Computed values

We ran r²SCAN+rVV10 on triclinic C16H14N6O (space group P-1, #2) and found that its calculated least direct gap is 3.99 eV. When cubic Be3Mn4Si3O12Te (space group P-43n, #218) is calculated with r²SCAN+U, the nearest neighbours (Be–O) is 1.63 Å, the nearest neighbours (Si–O) is 1.63 Å, the nearest neighbours (Mn–O) is 2.08 Å and the nearest neighbours (Mn–Te) is 2.75 Å.